First-principles data

| Compound | Case | Functional | Remark | Result |
|---|---|---|---|---|
| cleavage of the Si–Ge bond by aqueous HF2⁻ in the SiH2(GeH3)-GeH3 cluster model of SiGe | with 3 extra explicit water molecules and 1 M etchant, via an associative route | PBE0-D3(BJ)/SMD//B3LYP-D4 | this method missed its lab check; the change with temperature is unreliable; rough, as its top isn't a saddle; ωB97M-V's barriers for Ge and SiGe are far above those from measured etch rates | log10 of the Eyring rate constant per bond (s⁻¹) at 80 °C and 1 M etchant -1.5 |
| aqueous cleavage of the Si-Si bond of SiH3-SiH3 (a cluster model of silicon) by water (helped by NH3) | with 3 extra explicit water molecules and 1 M etchant, via an associative route | DLPNO-CCSD(T)/CBS//B3LYP-D4 plus ωB97M-V/SMD solvation | this method missed its lab check; the change with temperature is unreliable | log10 of the Eyring rate constant per bond (s⁻¹) at 80 °C and 1 M etchant -2.2 |
| aqueous cleavage of the Si-N bond of Si(OSi(OH)3)(OH)2-NHSiH3 (a cluster model of nitride with silica on it) by F⁻ | with 3 extra explicit water molecules and 1 M etchant, via an associative route | PBE0-D3(BJ)/SMD//B3LYP-D4 | this method missed its lab check; the change with temperature is unreliable; ωB97M-V's Si-N barriers are far below those from measured etch rates | log10 of the Eyring rate constant per bond (s⁻¹) at 80 °C and 1 M etchant 3.4 |
| aqueous cleavage of the In-O bond of In(OH)2(H2O)-OZn(OH)(H2O)2 (a cluster model of an oxide of In, Ga, Zn or Sn, such as IGZO or ITO) by F⁻ | explicit solvation by 3 further H2O, 1 mol dm⁻³ etchant, mechanism in which the metal first coordinates the new ligand | LC-ωPBE-D3(BJ)/SMD//B3LYP-D4 | this method missed its lab check; the change with temperature is unreliable; the metal has fewer neighbors than in many solids, so may react far more easily than its film; the metal may hold too few waters; ωB97M-V's barriers on metals are below measured ones; forms with a further bridge, which can be much lower, were left out | log10 of the Eyring rate constant per bond (s⁻¹) at 80 °C and 1 M etchant 5.1 |
| the aqueous oxidation of the Ge-Ge bond of Ge(GeH3)(OH)2-GeH3 (a cluster model of germanium) by Cl2 | 3 further explicit waters, etchant at 1 mol/L, one-step oxidation | PBE0-D3(BJ)/SMD//B3LYP-D4 | this method missed its lab check; the change with temperature is unreliable; ωB97M-V's barriers for Ge and SiGe are far above those from measured etch rates | log10 of the Eyring rate constant per bond (s⁻¹) at 80 °C and 1 M etchant 2.4 |
| Si–O bond cleavage in Si(OH)F2-OSiH3 (SiO2 cluster model) by HF with HCl in aqueous solution | 1 M pre-complexed etchant, +3 explicit H2O, associative route | LC-ωPBE-D3(BJ)/SMD//B3LYP-D4 | this method missed its lab check; the change with temperature is unreliable | lg(k/s⁻¹) per bond from Eyring theory at 80 °C and c(preassociated etchant) = 1 mol/L 3.5 |
| Si(OH)2-Si bond hydrolysis on model Si(100) (edge of a Si10 cage, H caps, water as reactant and solvent) | in neat water with 3 additional explicit waters, direct route without adduct formation | PBE0-D3(BJ)/SMD//B3LYP-D4 | this method missed its lab check; the change with temperature is unreliable | log₁₀(k_TST/s⁻¹) per bond (pure H₂O, 80 °C) 2.0; log₁₀(k_TST/s⁻¹) per bond (pure H₂O, 160 °C) 2.4 |
| acid hydrolysis of the Si–C bond in Si(OH)3-CH2SiH3 (a cluster model of SiC or SiCO) by H3O⁺ in aqueous solution | direct mechanism with no adduct intermediate, 4 additional explicit waters, etchant concentration 1 mol/L | r2SCAN-D4/SMD//B3LYP-D4 | this method missed its lab check; the change with temperature is unreliable; probably too high, as the hydronium must stay beside the bond | log10 of the Eyring rate constant per bond (s⁻¹) at 80 °C and 1 M etchant -9.9; log10 of the Eyring rate constant per bond (s⁻¹) at 160 °C and 1 M etchant -7.6 |
| aqueous reaction in which the HO2⁻ anion oxidizes the germanium–silicon bond of the SiGe model cluster GeH2(OH)-SiH3 | 3 additional explicit water molecules, 1 M etchant, stepwise oxidation | ωB97M-V/C-PCM//B3LYP-D4 | this method missed its lab check; the change with temperature is unreliable; ωB97M-V's barriers for Ge and SiGe are far above those from measured etch rates | log10 of the Eyring rate constant per bond (s⁻¹) at 80 °C and 1 M etchant 8.0 |
| breaking of the Si-N bond by NH2O⁻(aq) in SiN_x modeled as the cluster Si(NH2)3-N(SiH3)2 | with 3 extra explicit water molecules and 1 M etchant, via an associative route | ωB97M-V/C-PCM//B3LYP-D4 | this method missed its lab check; the change with temperature is unreliable; ωB97M-V's Si-N barriers are far below those from measured etch rates | log10 of the Eyring rate constant per bond (s⁻¹) at 80 °C and 1 M etchant -3.9 |
| the aqueous cleavage of the Si-O bond of Si(OH)2F-OH by HF | 3 further explicit waters, etchant at 1 mol/L, associative path | ωB97M-V/C-PCM//B3LYP-D4 | this method missed its lab check; the change with temperature is unreliable | log10 of the Eyring rate constant per bond (s⁻¹) at 80 °C and 1 M etchant 4.4 |
| splitting of the Ge–Ge bond of the SiGe model cluster GeH(SiH3)2-GeH3 on reaction with the F⁻ anion under aqueous conditions | direct mechanism with no adduct intermediate, 3 additional explicit waters, etchant concentration 1 mol/L | PBE0-D3(BJ)/SMD//B3LYP-D4 | this method missed its lab check; the change with temperature is unreliable; ωB97M-V's barriers for Ge and SiGe are far above those from measured etch rates | log10 of the Eyring rate constant per bond (s⁻¹) at 80 °C and 1 M etchant -13.7 |